Calculated properties

Formula & System & Theory & Remark & Result \\
\hline
gaseous Al(CH3)ClI & 10 Pa in 100 Pa of N2 & unimolecular rate theory on ωB97M-V//PBE0-D3(BJ) & this method missed its lab check on main-group rates & log10 of an upper bound on the total one-step unimolecular decomposition rate in s⁻¹ (100 °C) -31.2; log10 of an upper bound on the total one-step unimolecular decomposition rate in s⁻¹ (200 °C) -21.0; log10 of an upper bound on the total one-step unimolecular decomposition rate in s⁻¹ (300 °C) -14.4; log10 of an upper bound on the total one-step unimolecular decomposition rate in s⁻¹ (400 °C) -9.8; temperature at which an upper bound on the total one-step unimolecular decomposition rate reaches 0.01 s⁻¹ 715 °C \\
gaseous AlCl3 & p = 10 Pa, p(N2) = 100 Pa & unimolecular rate theory on ωB97M(2)//PBE0-D3(BJ) & the same calculation in ωB97M-V missed its lab check on main-group rates; faster routes may be missing & log10 of an upper bound on the total one-step unimolecular decomposition rate in s⁻¹ (100 °C) -55.0; log10 of an upper bound on the total one-step unimolecular decomposition rate in s⁻¹ (200 °C) -39.3; log10 of an upper bound on the total one-step unimolecular decomposition rate in s⁻¹ (300 °C) -29.6; log10 of an upper bound on the total one-step unimolecular decomposition rate in s⁻¹ (400 °C) -23.4 \\